Simulation summary

Task: estimate the TASK result for monoclinic C10H8I2N2Pt in C2/c, #15.
Answer: theoretical band gap 1.99 eV

Q: What does HSE06 give for tetragonal NaCuGa2Te4 in I-42m, #121?
A: The theoretical band gap is 0.71 eV.

Task: estimate the r²SCAN result for tetragonal CrPt12Zn3 in P4/mmm, #123 (ε_biax = -0.5% in the (001) plane).
Answer: net magnetization 0.17 Bohr magnetons per atom

Task: estimate the r²SCAN result for orthorhombic RbPaF6 in Cmme, #67 (remark: doubtful).
Answer: harmonic mean of the directional hole effective masses 5.403 m_0

Q: What does LDA give for trigonal HfVSn2S8 in P3m1, #156 (FM spin arrangement)?
A: The net magnetization is 0.08 Bohr magnetons per atom.

Task: estimate the HSE06 result for Co2FeSi in Fm-3m (+5.4% shear strain between [001] and [110]).
Answer: net magnetization 1.50 Bohr magnetons per atom
Experimentally, unstrained Co2FeSi (L2_1 Heusler, Fm-3m) has a saturation moment per atom of 1.5 μB.

Task: estimate the LDA result for Mn4CuAl5 in P4/mmm.
Answer: net magnetization 0.84 Bohr magnetons per atom

Q: What does r²SCAN give for rhombohedral SnB2VO6 in R-3, #148?
A: The density ρ is 4.397 g/cc, the average nearest-neighbor distance ⟨dNN⟩ is 1.545 angstrom, the a-axis lattice constant is 4.878 angstrom, the lattice parameter c is 15.79 angstrom and the mean distance d_avg of the 6 nearest atoms from the V site is 1.934 angstrom.

Task: estimate the PBEsol+DMFT result for trigonal WVSSe2Te in P3m1, #156.
Answer: max. long-lived d moment (PM state) 0.608 μ_B, largest instantaneous d-electron local moment 1.882 μ_B and mass enhancement factor 1.538

Task: estimate the rVV10 result for trigonal SnMo2Se2Te4 in P3m1, #156.
Answer: density ρ 6.623 g/cc, average nearest-neighbor distance ⟨dNN⟩ 2.780 angstrom, a-axis lattice constant 3.686 angstrom, lattice parameter c 20.86 angstrom and mean distance d_avg of the 6 nearest atoms from the Sn site 2.779 angstrom

Task: estimate the HSE06 result for monoclinic Nb3Ni2AgAl15 in Cm, #8.
Answer: volume 16.0 Å3/atom

Q: What does TM give for monoclinic HfAl2F8 in C2/m, #12 (ε_biax = +1% in the (010) plane) (remark: doubtful)?
A: The CBM effective mass is 5.63 m_0.